paramelaconite (Cu4O3) (biaxially strained by -1.5% in the (001) plane) was studied in WC, where its net magnetic moment equals 0.0 μB/atom.
Fe5NiO8 in F-43m was studied in DFT-PBE, where its net magnetic moment equals 0.7 μB/atom.
Within WC, LuAg2RuO4 in C2/m is found to have a net magnetic moment of 0.1 μB/atom.
Within LDA (VWN), Ta4Cr2N3 in C2/m is found to have a net magnetic moment of 0.1 μB/atom.